Rb<sub>3</sub>EuB<sub>2</sub>O<sub>6</sub> (Pnnm) by HSE06 hybrid DFT → theoretical electronic band gap 2.55 eV
amarantite (Fe<sub>2</sub>O(SO<sub>4</sub>)<sub>2</sub>·7H<sub>2</sub>O) by HSE06 hybrid DFT → theoretical electronic band gap 3.89 eV